lithium rhodate(IV) (C2/m) (double counting: following, kelvin: 600) was studied in PBEsol+DMFT at 600 K, paramagnetic, where its DMFT spectral gap in the paramagnetic state equals 0.0 eV, its DMFT quasiparticle mass enhancement m*/m_b equals 1.8, its DMFT-calculated electronic heat capacity coefficient per f.u. equals 30.4 mJ/(mol K²), its largest screened local moment along one axis from paramagnetic DMFT equals 0.6 Bohr magnetons and its maximum instantaneous local moment along a single axis (DMFT) equals 1.40 Bohr magnetons.
ZrY₂O₄Te (P4/mmm) was studied in r²SCAN, where its calculated smallest valence-to-conduction band separation at the same k-point equals 1.94 eV.
CsPaSe3 (Cmcm) was studied in HSE, where its calculated smallest valence-to-conduction band separation at the same k-point equals 2.06 eV.
intermetallic OsCuAl₂ (Cmme) was studied in r²SCAN, where its theoretical density equals 9.60 g cm⁻³, its energy above the convex hull of competing phases equals 75 meV atom⁻¹, its E_coh equals 5.20 eV/atom and its N(E_F) equals 0.37 per eV per atom.
Within r²SCAN, CsSiON (Pca2₁) is found to have a calculated electronic band gap of 3.19 eV.
Within r²SCAN, Sm2Pt2Hg (P4/mbm) (element: H) (remark: 4f levels left out) is found to have an average H binding energy at interstitial sites of 0.12 eV/atom, a volumetric strain ΔV/V_0 due to filling with H of 1.5 %, an inserted H per f.u. of 0.5, an energy above competing phases after full H insertion of 18 meV atom⁻¹ and an average volume change per H atom added of 3.4 Å³.
the calcium cobalt oxide CaCo₄O₅ (Pnnm) was studied in r²SCAN+U, where its magnetization M equals 0.00 μB/atom.
intermetallic Nb₆CoRh (Pm3̄) was studied in GGA-PBE, where its enthalpy of formation equals -0.17 eV/atom.